DFT results

Within r2SCAN meta-GGA, monoclinic Pb7SnIr2 (Cm) (+0.5% biaxial strain in the (001) plane) is found to have a cell volume per atom of 26.5 A^3/atom.
monoclinic Ga3ZnMg2Sr2Si4 (Cm) was studied in r2SCAN meta-GGA, where its cell volume per atom equals 20.4 A^3/atom.